* GaN, fluorine–arsenic defect pair (F_N–As_N), charge +1, spin 1/2, about C1 symmetry, nucleus: Ga with 3 N at 1.92 to 1.94 Å, 2.9 Å from the atom with the most spin: DD-PBE0 on HSE06 geometries (remark: this charge is never the stable one) quadrupole coupling eQVzz/h of ⁶⁹Ga 61.9 MHz, net spin on the atom (in its Voronoi cell) 0.152 electrons
* beta-Ga2O3 (C2/m, no. 12), lithium–zinc defect pair (Li_i–Zn_Ga), charge +1, spin 1/2, on the Ga site with 4 O at a mean 1.84 Å, about C1 symmetry, nucleus: Ga with 6 O at 1.92 to 2.08 Å, 2.01 Å from the atom with the most spin: DD-PBE0 on HSE06 geometries quadrupole coupling eQVzz/h of ⁶⁹Ga 11.4 MHz, net spin on the atom (in its Voronoi cell) -0.005 electrons